First-principles data

La2Co5B4 [No. 69] was studied in r2SCAN meta-GGA, where its mean atomic volume equals 12.0 A^3/atom.
Within r2SCAN+U, Cu(VO)2(PO4)2 [No. 14] is found to have an electron occupation of the 2p subshell per oxygen atom of 5.0 and an O 2p-band center vs. VBM (occupied states) of -4.26 eV.
BaMn2FeH8 [No. 147] was studied in r2SCAN meta-GGA, where its convex hull distance ΔE_hull equals 0.0 meV per atom, its E_coh per atom equals 2.95 eV atom⁻¹ and its density equals 4.28 g cm⁻³.
Zn2P2S7 [No. 5] was studied in GW (G0W0 from r2SCAN), where its calculated band gap equals 3.92 eV.
Within r2SCAN meta-GGA, Au2Zn [No. 194] is found to have an optical reflectivity R at 450 nm of 55 %, an optical reflectivity R at 550 nm of 74 %, an optical reflectivity R at 633 nm of 82 % and an optical reflectivity R at 650 nm of 81 %.
ZnInAlS4 [No. 82] was studied in r2SCAN shifted to the HSE06 gap, where its direct-transition absorption onset at α = 1 × 10⁴ cm⁻¹ equals 3.33 eV, its calculated excess of the optical onset over the energy gap equals 0.04 eV, its direct-transition absorption onset at α = 10 × 10⁴ cm⁻¹ equals 4.10 eV, its α at 589 nm (direct transitions only) equals 0.00 per μm and its ideal solar cell efficiency for a 0.5 μm thick absorber with direct absorption only equals 2.0 %.
V3Se2S4 [No. 156] was studied in r2SCAN+rVV10, where its shortest V–S bond length equals 2.37 Å and its shortest V–Se bond length equals 2.46 Å.
Mn5Fe5Ga2 [No. 12] was studied in r2SCAN meta-GGA (remark: metallic, and in good metals electrons carry most of the heat), where its bulk-to-shear modulus ratio equals 2.12, its longitudinal elastic wave velocity (vl) equals 5.10 km/s, its transverse elastic wave velocity vt equals 2.75 km/s, its mean sound speed equals 3.07 km/s, its Debye temperature equals 388 K and its κL,min equals 1.1 W/m·K.
Within r2SCAN meta-GGA, Ti5AgGa3 [P63/mcm] is found to have a modulus of rigidity of 67.1 GPa, an elastic modulus (E) of 170 GPa, a Poisson coefficient of 0.27, a density of 6.36 g cm⁻³, a hydrostatic bulk modulus of 122 GPa and a universal elastic anisotropy index of 0.29.
WIr5Ga4 [No. 123] was studied in r2SCAN meta-GGA, where its D(EF) equals 0.34 per eV per atom.
Within r2SCAN + SOC, Ca2MnAs2 [No. 72] is found to have a MAE density of 0.044 MJ/m³ and an E_MCA of 0.033 meV per magnetic atom.
Within r2SCAN meta-GGA, TiVNi [No. 129] is found to have a principal EFG component Vzz at the Ti site of -0.99 ×10²¹ V/m², a titanium electric field gradient (EFG) asymmetry parameter of 0.22, a Ti quadrupolar coupling constant CQ (absolute value) of 5.94 MHz, a highest NQR transition frequency for Ti of 1.27 MHz, a principal EFG component Vzz at the V site of 2.68 ×10²¹ V/m² and a vanadium electric field gradient (EFG) asymmetry parameter of 0.08.
Within r2SCAN+rVV10, K2PmDyS4 [P2/m] is found to have an energy separation between the two highest valence bands of 0.00 eV.
Within r2SCAN+rVV10, CaN2I2 [C2/m] is found to have an in-plane me* of 0.64 mₑ, an electron effective mass for density of states calculations of 2.2 mₑ, a NC (300 K) of 8e+19 cm^-3, a gap to the next-higher conduction band of 0.76 eV, a hole mass of 1.3 mₑ and an in-plane hole effective mass of 0.89 mₑ.
Within r2SCAN+rVV10 shifted to the HSE06 gap, Sr2PbS3 [No. 71] is found to have a direct-transition absorption onset at α = 1 × 10⁴ cm⁻¹ of 2.94 eV, a calculated excess of the optical onset over the energy gap of 0.08 eV, a direct-transition absorption onset at α = 10 × 10⁴ cm⁻¹ of 3.00 eV, an α at 589 nm (direct transitions only) of 0.00 per μm and an ideal solar cell efficiency for a 0.5 μm thick absorber with direct absorption only of 5.1 %.
Within r2SCAN meta-GGA, YbZrAs2 [No. 166] is found to have an electron occupation of the 4p subshell per arsenic atom of 3.8 and an occupied As 4p band center relative to the Fermi level of -2.91 eV.
Within r2SCAN meta-GGA, Rh4Cu2B3 [No. 38] is found to have a mean atomic volume of 11.0 A^3/atom.
La3AsTe2 [No. 12] was studied in r2SCAN+rVV10, where its D(EF) equals 0.48 per eV per atom.
Within HSE06 hybrid DFT, ordered Sr0.5Ca0.5AgBr3 [No. 146] is found to have a calculated direct band gap of 3.43 eV and a calculated SOC-corrected band gap of 3.41 eV.
Within r2SCAN meta-GGA, Ca2Ni4CuGe3 [No. 115] is found to have an elastic modulus c11 of 159 GPa, an elastic modulus c12 of 59.1 GPa, an elastic modulus c13 of 102 GPa, an elastic modulus c33 of 145 GPa, an elastic modulus c44 of 48.6 GPa and an elastic modulus c66 of 26.3 GPa.
Within r2SCAN+rVV10, C24H20Cd2Cl2N12O2 [No. 2] is found to have an electron effective mass for density of states calculations of 4.9 mₑ, a NC (300 K) of 2.8e+20 cm^-3, a gap to the next-higher conduction band of 0.07 eV, a hole mass of 6.5 mₑ, an effective hole mass for density of states calculations of 7.7 mₑ and a Nv at room temperature of 5.3e+20 cm^-3.
Within r2SCAN+U, FrNiGaF6 [No. 74] is found to have an electron effective mass for density of states calculations of 0.52 mₑ, a NC (300 K) of 9.5e+18 cm^-3, an energy difference from the first conduction band to the next with the same spin of 0.22 eV, a hole mass of 5.2 mₑ, an effective hole mass for density of states calculations of 11 mₑ and a Nv at room temperature of 8.8e+20 cm^-3.
CdZnS2 [P-4m2] was studied in r2SCAN meta-GGA, where its average atomic basin volume of cadmium from Bader analysis equals 20.1 Å³, its average atomic basin volume of zinc from Bader analysis equals 13.6 Å³ and its average atomic basin volume of sulfur from Bader analysis equals 27.8 Å³.
Within r2SCAN meta-GGA, TaBe2 [No. 227] is found to have a calculated SOC-corrected band gap of 0.00 eV.